formula & symmetry & system & method & remark & ²⁵Mg isotropic hyperfine coupling constant [MHz] & b(²⁵Mg) = (A∥ − a)/2 [MHz] \\
\hline
MgO & Fm-3m & Ag on Mg's site, charge +2, spin 1/2, about D4h symmetry, nucleus: Mg with 6 O at 2.04 to 2.11 Å, 4.28 Å from the atom with the most spin, mean of 2 alike & hybrid DFT (HSE06) & the isotropic part lacks core polarization & -1.01 & -0.57 \\